Compound, Space group, System, Functional, DOS within ~0.4 eV of EF [states/eV per atom]
Zr5Ge3, "Fmmm, no. 69", "Si_Ge (9-fold site), 1-in-12 replacement", PBEsol, 0.899